First-principles data

compound; system; functional; remark; result
free-standing (111)-cut slab of Pbca TiO2 (brookite) containing 4 layers of metal atoms; H2O adsorbed on both surfaces at 7 per 74 Å² each, indexed to lattice parameters 9.2, 5.4 and 5.1 Å; r²SCAN+rVV10; not checked against measurements; "avg. bond length (cation layer no. 1 from the surface, top/bottom avg.) 1.938 Å; avg. bond length (cation layer no. 2 from the surface, top/bottom avg.) 1.943 Å"
unsupported monoclinic θ-Al2O3(100) film (C2/m, 6 cation layers); 2 Cl for each of 1 O removed from each face per 33 Å² cell, 2×1, Miller indices referred to a 11.8 × 2.9 × 5.6 Å cell; r²SCAN+rVV10; not checked against measurements; "avg. bond length (cation layer no. 1 from the surface, top/bottom avg.) 1.859 Å; avg. bond length (cation layer no. 2 from the surface, top/bottom avg.) 1.850 Å; avg. bond length (cation layer no. 3 from the surface, top/bottom avg.) 1.850 Å"